Simulation summary

r2SCAN+D3(BJ) gives ordered Al0.5In0.5B3N3P in #5 (remark: doubtful: the cell and its end members may not have kept one structure) an excess enthalpy over a mechanical mixture of Imm2 AlB3N3P and Imm2 InB3N3P of -30.27 meV atom⁻¹.